Within transition-state theory on ωB97M-V//r2SCAN+rVV10, the reaction O-H* + Hf(MeCp)2Me2 → O-Hf(MeCp)2Me* + CH4 (Hf(MeCp)2Me2 = dimethylbis(methylcyclopentadienyl)hafnium) at a full inhibitor layer of acetic acid (bound by AcOH + OH* → C2H3O2* + H2O; 3.4 per nm²), less one molecule per cell, on amorphous SiO2 surface bearing 4.1 OH groups per nm² (supercell area 1.45 nm², p_gas = 10 Pa) (remark: not checked against measurements; an unconfirmed saddle; one patch of a glass that a learned potential made; the slab has a lower form; with estimated vibrations) is found to have an Arrhenius activation energy of the reaction from the adsorbed state at 250 °C of 0.71 eV, a log10(k/s⁻¹) from the adsorbed state at 250 °C of 4.4, a log10(k_rev/s⁻¹) at 250 °C of -12.3 and a base-10 logarithm of the reactive sticking coefficient, 250 °C of -6.5.
Within transition-state theory on r2SCAN+rVV10, the reaction [CH3O3S]* + HfCl4 → Cl* + [CH3O3S]HfCl3 at a full inhibitor layer of methanesulfonic acid (bound by MeSO3H + NH2* → CH3SO3* + NH3; 3.4 per nm²) on amorphous Si3N4 with 4.3 NH2 and 4.3 NH per nm² (1.16 nm² cell, gas at 10 Pa) (remark: not checked against measurements; from a constrained structure, not a true saddle; its edge-sharing tetrahedra may be unusually reactive; one patch of a glass that a learned potential made; the slab has a lower form; with estimated vibrations) is found to have an Arrhenius activation energy of the reaction from the adsorbed state at 250 °C of 2.01 eV, a log10(ν / s⁻¹) of the reaction out of the adsorbed state at 250 °C of 13.1, a log10(k/s⁻¹) from the adsorbed state at 250 °C of -6.3, a log10(k_rev/s⁻¹) at 250 °C of 2.0 and a base-10 logarithm of the reactive sticking coefficient, 250 °C of -10.1.